DFT results

ωB97X-D3(BJ) run on homogeneous gas reaction in which InF₃ and In(CH₃)₃ swap ligands to yield In(CH₃)F₂ and In(CH₃)₂F finished: In-C distance (new bond, first product) = 2.11 Å, Mayer bond index for the In-C bond formed in the first product = 1.10, q_In (Hirshfeld, product 1) = 0.81 e, In-F distance (new bond, second product) = 1.98 Å, Mayer bond order between the newly bonded In and F atoms in the second product = 0.78, Hirshfeld atomic charge of In in the second reaction product = 0.68 e
ωB97X-D3(BJ) run on gas-phase protolysis InCp + CH3C(O)OH → In(CH3C(O)O) + CpH finished: distance between the In and C atoms of the reacting bond in the first reactant = 2.59 Å, Mayer bond index for the In-C bond that reacts in the first reactant = 1.35, Hirshfeld stockholder charge of the first reactant's indium atom = 0.23 e, separation between the H and O atoms of the second reactant's reacting bond = 0.97 Å, MBO(H–O) for the reacting bond in the second reactant = 0.95
ωB97X-D3(BJ) run on the transition state of the gas-phase ligand exchange InH2(CH3) + SiH4 → InH3 + SiH3CH3, singlet path finished: length of the breaking In–C bond = 2.35 Å, order of the breaking indium-carbon bond from Mayer analysis = 0.46, length of the breaking Si–H bond = 1.70 Å, order of the breaking silicon-hydrogen bond from Mayer analysis = 0.49, r_In–H (forming bond) = 1.84 Å, MBO of the forming In–H bond = 0.42